{"compound": "C10H6Br6HgN2", "space_group": "C2/m", "method": "r2SCAN+rVV10 shifted to the HSE06 gap", "long-wavelength refractive index": 1.93, "optical permittivity ε_opt": 3.71, "optical constant n at 589 nm": 1.99, "zero-frequency electronic birefringence Δn(0)": 0.235, "birefringence Δn at 589 nm": 0.262, "constringence": 20}
{"compound": "AuCa2Zn", "space_group": "P2_1/m", "method": "r²SCAN", "spectral reflectance R(λ) at 450 nm [%]": 53, "spectral reflectance R(λ) at 550 nm [%]": 64, "spectral reflectance R(λ) at 633 nm [%]": 73, "spectral reflectance R(λ) at 650 nm [%]": 74}
{"compound": "In5Mg8Zn", "space_group": "I-4", "method": "r²SCAN", "unscreened Drude plasma energy [eV]": 5.09, "lowest principal unscreened plasma frequency [eV]": 4.99, "lowest bulk plasmon energy [eV]": 11.29, "LSPR quality factor −ε′/ε″ (λ = 633 nm)": 1.7, "opaque-surface solar absorptance α_sol [%]": 15, "daylight transmittance of a 10 nm film [%]": 17}
{"compound": "C20H19NO4S", "space_group": "P1", "method": "r2SCAN+rVV10", "n(N 2p) per atom summed over filled states": 3.2, "VBM-referenced center of mass of the occupied N 2p partial DOS [eV]": -6.03, "n(S 3p) per atom summed over filled states": 4.0, "VBM-referenced center of mass of the occupied S 3p partial DOS [eV]": -2.08}